Calculated properties

titanium tin carbide (Ti₃SnC) (C2/m), substitutional tungsten on the titanium site (site 2 of 2), site fraction 1/18 by r²SCAN → DOS within ~0.4 eV of E_F 0.858 states/eV per atom
niobium tin platinum telluride (NbSn₂PtTe₈) (P2/m) by r2SCAN+D3(BJ) → DOS within ~0.4 eV of E_F 0.510 states/eV per atom
Hf₅Pt₃ intermetallic (P6₃/mcm), neutral platinum monovacancy, 32-atom supercell by HSE → DOS within ~0.4 eV of E_F 0.519 states/eV per atom
Ru₂SrSiP (I4mm), neutral oxygen interstitial defect, 25-atom supercell by GGA-PBEsol → DOS within ~0.4 eV of E_F 0.374 states/eV per atom